Simulation summary

tetragonal C$_{7}$Cs$_{3}$Cu$_{2}$N$_{7}$S$_{7}$Sr (I$\bar{4}$2m, #121) by r2SCAN => principal EFG component V$_{zz}$ at the Sr site 0.082 ×10²¹ V/m², Sr quadrupolar asymmetry parameter η$_{Q}$ 0.61, magnitude of C$_{Q}$(Sr) 0.603 MHz, highest pure quadrupole resonance frequency of strontium 0.097 MHz, principal EFG component V$_{zz}$ at the Cu site 3.49 ×10²¹ V/m², Cu quadrupolar asymmetry parameter η$_{Q}$ 0.19